DFT results

ordered Zn0.5Cd0.5As2 (space group F222), (1+1) SL | GGA-PBEsol | hole mass (harmonic mean over directions): 0.198 m_e | shear modulus (Hill average): 24.50 GPa | Young's modulus (Hill average): 63.15 GPa | highest zone-centre vibration of the computed cell: 256.1 cm⁻¹ | Poisson's ratio (Hill average): 0.289 | longitudinal speed of sound in a polycrystal: 3.765 km/s
Zn2Rb2AsP (space group P-3m1), (2+2) SL | GGA-PBEsol | hole mass (harmonic mean over directions): 0.112 m_e | shear modulus (Hill average): 25.24 GPa | Young's modulus (Hill average): 61.75 GPa | Poisson's ratio (Hill average): 0.223 | longitudinal speed of sound in a polycrystal: 4.090 km/s | transverse speed of sound in a polycrystal: 2.442 km/s
NbTaMg2Ca2N6 (space group C2), (1+1) SL | MS-B86bl | hole mass (harmonic mean over directions): 0.594 m_e
Ba2H2O2BrCl (space group P3m1), (2+2) SL | GGA-PBEsol (remark: doubtful) | hole mass (harmonic mean over directions): 4.964 m_e